Calculated properties

## InGe2 (space group P-3m1)
r²SCAN results
cohesive energy of the solid: 3.37 eV per atom
density of states at the Fermi energy: 0.17 per eV per atom